DFT results

According to HSEsol, infinite-layer LaNiO2 (-2.4% biaxial strain in the (001) plane) has a magnetic moment per atom of 0.24 Bohr magnetons per atom.